ωB97M-V//ωB97X-D3(BJ) gives the gas-phase oxidative addition Pt(CH3)2(CO)2 + CH3CH2I → Pt(C2H5)(CH3)2I(CO)2 an Eckart tunneling correction factor for the highest transition state at 100 °C of 1.1, an Eckart tunneling correction factor for the highest transition state at 200 °C of 1.1, an Eckart tunneling correction factor for the highest transition state at 300 °C of 1.1 and an Eckart tunneling correction factor for the highest transition state at 400 °C of 1. ωB97M-V//ωB97X-D3(BJ) gives the abstraction Ti(CH3)Cl3(g) + CH3(g) → Ti(CH3)Cl2(g) + CH3Cl(g) an Eckart tunneling correction factor for the highest transition state at 100 °C of 1.5, an Eckart tunneling correction factor for the highest transition state at 200 °C of 1.3, an Eckart tunneling correction factor for the highest transition state at 300 °C of 1.2 and an Eckart tunneling correction factor for the highest transition state at 400 °C of 1.1. ωB97M-V//ωB97X-D3(BJ) gives the gas-phase insertion Si(CH3)3(N(CH3)2) + SiHCl → CH3N(CH3)Si(CH3)2SiHClCH3 an Eckart tunneling correction factor for the highest transition state at 100 °C of 1.1, an Eckart tunneling correction factor for the highest transition state at 200 °C of 1, an Eckart tunneling correction factor for the highest transition state at 300 °C of 1 and an Eckart tunneling correction factor for the highest transition state at 400 °C of 1. ωB97M-V//ωB97X-D3(BJ) predicts that the gas-phase protolysis Rh(OH)2Cl + H2O → Rh(OH)3 + HCl has an Eckart tunneling correction factor for the highest transition state at 100 °C of 1, an Eckart tunneling correction factor for the highest transition state at 200 °C of 1, an Eckart tunneling correction factor for the highest transition state at 300 °C of 1 and an Eckart tunneling correction factor for the highest transition state at 400 °C of 1. ωB97M-V//ωB97X-D3(BJ) gives the gas-phase oxidative addition Ru(Me-amd)2(CO) + CH3OH → RuH(Me-amd)2(CH3O)(CO) (Me-amd: N,N'-dimethylacetamidinate) an Eckart tunneling correction factor for the highest transition state at 100 °C of 1.2, an Eckart tunneling correction factor for the highest transition state at 200 °C of 1.1, an Eckart tunneling correction factor for the highest transition state at 300 °C of 1.1 and an Eckart tunneling correction factor for the highest transition state at 400 °C of 1.1. ωB97M-V//ωB97X-D3(BJ) gives the vapor-phase protolysis Si(CH3)3(N(CH3)2) + HBr -> SiBr(CH3)3 + HN(CH3)2 an Eckart tunneling correction factor for the highest transition state at 100 °C of 1, an Eckart tunneling correction factor for the highest transition state at 200 °C of 1, an Eckart tunneling correction factor for the highest transition state at 300 °C of 1 and an Eckart tunneling correction factor for the highest transition state at 400 °C of 1. ωB97M-V//ωB97X-D3(BJ) gives the gas-phase proton-transfer reaction WO(OH)F3 + H2O → WO(OH)2F2 + HF an Eckart tunneling correction factor for the highest transition state at 100 °C of 1, an Eckart tunneling correction factor for the highest transition state at 200 °C of 1, an Eckart tunneling correction factor for the highest transition state at 300 °C of 1 and an Eckart tunneling correction factor for the highest transition state at 400 °C of 1. ωB97M-V//ωB97X-D3(BJ) predicts that the vapor-phase ligand metathesis of SiH2ClCH3 with Al(CH3)3 giving SiH2(CH3)2 and Al(CH3)2Cl has an Eckart tunneling correction factor for the highest transition state at 100 °C of 1.1, an Eckart tunneling correction factor for the highest transition state at 200 °C of 1, an Eckart tunneling correction factor for the highest transition state at 300 °C of 1 and an Eckart tunneling correction factor for the highest transition state at 400 °C of 1. ωB97M-V//ωB97X-D3(BJ) gives the abstraction SiH(CH3)3(g) + CF3(g) → SiH(CH2)(CH3)2(g) + CHF3(g) an Eckart tunneling correction factor for the highest transition state at 100 °C of 8.7, an Eckart tunneling correction factor for the highest transition state at 200 °C of 3.7, an Eckart tunneling correction factor for the highest transition state at 300 °C of 2.5 and an Eckart tunneling correction factor for the highest transition state at 400 °C of 1.9. ωB97M-V//ωB97X-D3(BJ) gives the gas-phase ligand exchange MoH2(EtCp)2 + SiH2Cl2 → MoH(EtCp)2Cl + SiH3Cl an Eckart tunneling correction factor for the highest transition state at 100 °C of 1, an Eckart tunneling correction factor for the highest transition state at 200 °C of 1, an Eckart tunneling correction factor for the highest transition state at 300 °C of 1 and an Eckart tunneling correction factor for the highest transition state at 400 °C of 1. ωB97M-V//ωB97X-D3(BJ) predicts that the gas-phase ligand-exchange reaction RuF5 + SiH3N(CH3)2 → Ru(N(CH3)2)F4 + SiH3F has an Eckart tunnelling factor for the highest TS, 100 °C, quartet pathway of 1, an Eckart tunnelling factor for the highest TS, 200 °C, quartet pathway of 1, an Eckart tunnelling factor for the highest TS, 300 °C, quartet pathway of 1 and an Eckart tunnelling factor for the highest TS, 400 °C, quartet pathway of 1. ωB97M-V//ωB97X-D3(BJ) gives the gas-phase reaction Ru(dmpd)2 + Si(OH)(NH2)3 → Ru(OSi(NH2)3)(dmpd) + Hdmpd (second reactant: a molecular model of a silanol on nitride; surface modeled: silicon nitride; Hdmpd: 2,4-dimethyl-1,3-pentadiene, dmpd: 2,4-dimethylpentadienyl) an Eckart tunneling correction factor for the highest transition state at 100 °C of 1, an Eckart tunneling correction factor for the highest transition state at 200 °C of 1, an Eckart tunneling correction factor for the highest transition state at 300 °C of 1 and an Eckart tunneling correction factor for the highest transition state at 400 °C of 1.